HSE12s predicts that a (110)-oriented surface of Pd$_{3}$Co (P4/mmm, #123) (7.6 Å thick layer) has a WF of 4.8 eV.